| crystal | symmetry | system | theory | remark | result |
|---|---|---|---|---|---|
| monoclinic lanthanum iron aluminum carbide La2Fe2Al2C | C2/m | (010)-oriented surface, 8.4 Å slab | LDA | - | density of electronic states g(E) within roughly 0.2 eV on either side of the Fermi level 0.980 states/eV per atom |
| MgPdGa | I4mm | (100) surface, 4.9 Å film | r2SCAN | doubtful | density of electronic states g(E) within roughly 0.2 eV on either side of the Fermi level 0.442 states/eV per atom |
| Ba2Pt4InSn | P-3m1 | (10-10) surface, 8.0 Å film | r2SCAN+SOC | doubtful | density of electronic states g(E) within roughly 0.2 eV on either side of the Fermi level 0.381 states/eV per atom |
| Ba2Pt6GaAs | R-3m | (11-20) surface, 10.0 Å film | PBEsol | - | density of electronic states g(E) within roughly 0.2 eV on either side of the Fermi level 0.473 states/eV per atom |
| rhombohedral Ir3Co intermetallic | R-3m | (11-20)-oriented surface, 8.0 Å slab | r2SCAN | - | density of electronic states g(E) within roughly 0.2 eV on either side of the Fermi level 1.142 states/eV per atom; near-EF spin polarization -17.07 %; largest on-site spin moment 2.180 μ_B |
| C54 TiGe2 | Fddd | (010)-oriented surface, 4.3 Å slab | LDA | - | density of electronic states g(E) within roughly 0.2 eV on either side of the Fermi level 0.720 states/eV per atom |
| CaAuGa intermetallic | - | thin (100)-oriented layer, thickness ≈ 8 Å, indices referred to the ordered cell, Y substituted for the outermost Ca | PBEsol | - | density of electronic states g(E) within roughly 0.2 eV on either side of the Fermi level 0.626 states/eV per atom |
| tetragonal Ba2Bi intermetallic | I4/mmm | (100)-oriented surface, 7.8 Å slab | PBEsol | - | density of electronic states g(E) within roughly 0.2 eV on either side of the Fermi level 0.855 states/eV per atom |
| orthorhombic strontium palladium copper arsenide Sr2PdCuAs4 | Amm2 | (110)-oriented surface, 7.9 Å slab | PBEsol | - | density of electronic states g(E) within roughly 0.2 eV on either side of the Fermi level 0.449 states/eV per atom |
| NpH2 | Fm-3m | (111) surface, 5.9 Å film | PBEsol+SOC | not the ground state; doubtful: differences from other cells or methods may come from unequal k-meshes, smearings or other settings | density of electronic states g(E) within roughly 0.2 eV on either side of the Fermi level 1.458 states/eV per atom; largest on-site spin moment 3.514 μ_B; maximum absolute site-resolved orbital moment m_orb 2.898 μ_B |
| niobium iron boride NbFe4B2 | - | thin (100)-oriented layer, roughly 8 angstroms thick, using the ordered phase's crystallographic axes | r2SCAN | - | density of electronic states g(E) within roughly 0.2 eV on either side of the Fermi level 0.572 states/eV per atom; near-EF spin polarization -9.96 %; largest on-site spin moment 2.999 μ_B |
| FeZn | P4/mmm | (101) surface, 10.5 Å film | PBEsol | - | density of electronic states g(E) within roughly 0.2 eV on either side of the Fermi level 0.811 states/eV per atom; near-EF spin polarization -47.72 %; largest on-site spin moment 2.441 μ_B |